InGaSe3 (P63/mmc), on the lattice of InGaS3 | PBE+rVV10L | calculated band gap: 0.00 eV
rhombohedral NiBrI (R3m) | LDA | net spin moment: 0.00 μB per atom